| Compound | Space group | expt. | Functional | Result |
|---|---|---|---|---|
| NbMoO4 | Pbcn | - | r²SCAN+U | crystallographic density Dx 6.03 g/cm3; E_hull (compound itself excluded from the hull) 40 meV per atom |
| rhombohedral Sc6TeO12 | R-3 | - | r2SCAN meta-GGA | crystallographic density Dx 3.50 g/cm3; cohesive energy (E_coh) 6.17 eV per atom |
| HfZrO4 | P-1 | - | r2SCAN meta-GGA | crystallographic density Dx 7.92 g/cm3; E_hull (compound itself excluded from the hull) 0 meV per atom; cohesive energy (E_coh) 7.67 eV per atom |
| trigonal MgZn2As2 | P-3m1 | - | r2SCAN meta-GGA | crystallographic density Dx 5.34 g/cm3; E_hull (compound itself excluded from the hull) -20 meV per atom; cohesive energy (E_coh) 2.50 eV per atom |
| rutile-type CuF2 | P42/mnm | CuF2 (P21/c): density 4.85 g/cm³, cohesive energy 3.55 eV per atom (heats of formation) | r2SCAN meta-GGA | crystallographic density Dx 4.65 g/cm3; E_hull (compound itself excluded from the hull) 23 meV per atom; cohesive energy (E_coh) 3.69 eV per atom |
| monoclinic InSn3GeTe5 | Cm | - | r²SCAN+rVV10 | crystallographic density Dx 6.52 g/cm3; cohesive energy (E_coh) 3.20 eV per atom; density of states at the Fermi energy 0.242 per eV per atom |
| CaCo2O4 | P21/m | - | r2SCAN meta-GGA | crystallographic density Dx 4.94 g/cm3; E_hull (compound itself excluded from the hull) -38 meV per atom; cohesive energy (E_coh) 5.22 eV per atom |
| monoclinic Po2Te | C2 | - | optB86b-vdW | crystallographic density Dx 8.40 g/cm3; E_hull (compound itself excluded from the hull) -12 meV per atom |
| Sc4SiTe3 | P2/c | - | r2SCAN meta-GGA | crystallographic density Dx 5.02 g/cm3; E_hull (compound itself excluded from the hull) 5 meV per atom; cohesive energy (E_coh) 4.69 eV per atom; density of states at the Fermi energy 0.46 per eV per atom |
| cubic CaB6 | Pm-3m | density 2.49 g/cm³ (298 K) | r2SCAN meta-GGA | crystallographic density Dx 2.46 g/cm3; E_hull (compound itself excluded from the hull) -144 meV per atom; cohesive energy (E_coh) 6.08 eV per atom; density of states at the Fermi energy 0.02 per eV per atom |
| hexagonal KMoS | P63/m | - | r2SCAN meta-GGA | crystallographic density Dx 2.60 g/cm3; E_hull (compound itself excluded from the hull) 214 meV per atom; cohesive energy (E_coh) 3.88 eV per atom; density of states at the Fermi energy 0.37 per eV per atom |
| rhombohedral Bi9Sb4As3 | R3m | - | r²SCAN+rVV10 | crystallographic density Dx 8.51 g/cm3; cohesive energy (E_coh) 2.71 eV per atom; density of states at the Fermi energy 0.037 per eV per atom |
| tetragonal Ba4Bi2O | I4/mmm | - | r²SCAN+rVV10 | crystallographic density Dx 6.32 g/cm3; E_hull (compound itself excluded from the hull) -56 meV per atom; cohesive energy (E_coh) 4.12 eV per atom |
| trigonal Ra4Ba4PtHf7O24 | P3m1 | - | r²SCAN+rVV10 | crystallographic density Dx 9.15 g/cm3; E_hull (compound itself excluded from the hull) 33 meV per atom; cohesive energy (E_coh) 6.84 eV per atom |
| tetragonal Ba2IrH5 | P4/nmm | - | r2SCAN meta-GGA | crystallographic density Dx 5.98 g/cm3; E_hull (compound itself excluded from the hull) 1 meV per atom; cohesive energy (E_coh) 3.53 eV per atom |
| orthorhombic PdRh3Mo2O12 | Cmm2 | - | r²SCAN+U | crystallographic density Dx 6.86 g/cm3; E_hull (compound itself excluded from the hull) 35 meV per atom; density of states at the Fermi energy 0.13 per eV per atom |
| orthorhombic YPtH | Cmcm | - | r2SCAN meta-GGA | crystallographic density Dx 10.44 g/cm3; E_hull (compound itself excluded from the hull) 94 meV per atom; cohesive energy (E_coh) 4.97 eV per atom; density of states at the Fermi energy 0.16 per eV per atom |
| trigonal Na9Cr5O10 | P-3m1 | - | r2SCAN meta-GGA | crystallographic density Dx 3.38 g/cm3; E_hull (compound itself excluded from the hull) 70 meV per atom; cohesive energy (E_coh) 4.15 eV per atom; density of states at the Fermi energy 0.06 per eV per atom |
| rhombohedral Sc3Ti4N7 | R3 | - | r2SCAN meta-GGA | crystallographic density Dx 4.94 g/cm3; E_hull (compound itself excluded from the hull) 13 meV per atom; cohesive energy (E_coh) 6.63 eV per atom; density of states at the Fermi energy 0.34 per eV per atom |
| rhombohedral CuMoO2 | R-3m | - | r²SCAN+U | crystallographic density Dx 6.10 g/cm3; E_hull (compound itself excluded from the hull) 113 meV per atom |
| fluorite-type NbH2 | - | cohesive energy 4.13 eV per atom | r2SCAN meta-GGA | crystallographic density Dx 6.71 g/cm3; E_hull (compound itself excluded from the hull) -32 meV per atom; cohesive energy (E_coh) 3.96 eV per atom; density of states at the Fermi energy 0.31 per eV per atom |
| VO2 | I4/m | VO2 (P21/c): density 4.65 g/cm³ (specific gravity) | r²SCAN+U | crystallographic density Dx 3.82 g/cm3; E_hull (compound itself excluded from the hull) 60 meV per atom |
| tetragonal AlTi3V2N3 | P4/mmm | - | r2SCAN meta-GGA | crystallographic density Dx 5.11 g/cm3; E_hull (compound itself excluded from the hull) 42 meV per atom; cohesive energy (E_coh) 5.95 eV per atom; density of states at the Fermi energy 0.48 per eV per atom |
| orthorhombic SiTe2 | Ibam | SiTe2 (CdI2 type, P-3m1): density 4.39 g/cm³ (pycnometry) | r2SCAN meta-GGA | crystallographic density Dx 4.17 g/cm3; E_hull (compound itself excluded from the hull) 24 meV per atom; cohesive energy (E_coh) 3.15 eV per atom |